crystal; space group; case; theory; remark; result
theta-aluminum oxide; No. 12; Al vacancy defect neighboring Ga on the Al site (VAl–GaAl); hybrid DFT (HSE06); another spin is within 0.1 eV; net spin moment (charge 0) 3 μB
4H-SiC; P63mc; F on C's site next to interstitial N; hybrid DFT (HSE06); "F_C–N_i(+2) can rearrange into a lower defect; F_C–N_i can rearrange into a lower defect"; net spin moment (charge +2) 0 μB
diamond-cubic germanium; No. 227; substitutional Si neighboring substitutional C (SiGe–CGe); hybrid DFT (HSE06); -; net spin moment (charge 0) 0 μB
wurtzite GaN; P63mc; Fe on Ga's site next to In on Ga's site; hybrid DFT (HSE06); -; "net spin moment (charge +1) 4 μB; net spin moment (charge 0) 5 μB; net spin moment (charge -1) 4 μB"
wurtzite zinc oxide; No. 186; H at an interstitial site neighboring an O vacancy defect (Hᵢ–Vac_{O}); hybrid DFT (HSE06); the atom fills the vacancy; net spin moment (charge +1) 0 μB
monoclinic IGZO; No. 10; Ga vacancy defect neighboring Sn on the In site (VGa–SnIn), ordered alloy structure; hybrid DFT (HSE06); -; "net spin moment (charge -1) 1 μB; net spin moment (charge -2) 0 μB"
monoclinic hafnia; No. 14; In on the Hf site neighboring Al on the Hf site (InHf–AlHf); hybrid DFT (HSE06); the host may rearrange around Al_Hf–In_Hf(0); net spin moment (charge 0) 0 μB
diamond cubic silicon; No. 227; Cr at an interstitial site neighboring substitutional Sn (Crᵢ–Sn_{Si}); hybrid DFT (HSE06); -; net spin moment (charge +1) 5 μB
monoclinic ZrO2; P21/c; Sc on Zr's site; hybrid DFT (HSE06); the host may rearrange around Sc_Zr(+1); net spin moment (charge +1) 2 μB
rock-salt magnesium oxide; -; Li on the Mg site neighboring F on the O site (LiMg–FO); hybrid DFT (HSE06); -; net spin moment (charge 0) 0 μB
zinc-blende SiGe; F-43m; vacancy of Ge next to interstitial O, an ordered alloy; hybrid DFT (HSE06); v_Ge–O_i can rearrange into a lower defect; net spin moment (charge 0) 0 μB
beta-silicon nitride; -; N vacancy defect neighboring O on the N site (VN–ON); hybrid DFT (HSE06); O_N–v_N(-2) has rearranged away from the named sites; net spin moment (charge -2) 0 μB
cubic gallium antimonide; -; Si on the Sb site neighboring Be on the Ga site (SiSb–BeGa); hybrid DFT (HSE06); -; net spin moment (charge -2) 0 μB
orthorhombic disilicon dinitride oxide; No. 36; C on the N site neighboring Al on the Si site (CN–AlSi); hybrid DFT (HSE06); the host may rearrange around Al_Si–C_N(+2); net spin moment (charge +2) 0 μB
rutile tin dioxide; No. 136; In on the Sn site neighboring Al on the Sn site (InSn–AlSn); hybrid DFT (HSE06); the host may rearrange around Al_Sn–In_Sn(+1); net spin moment (charge +1) 1 μB
cubic zinc selenide; -; In on the Zn site (InZn); hybrid DFT (HSE06); -; net spin moment (charge +1) 0 μB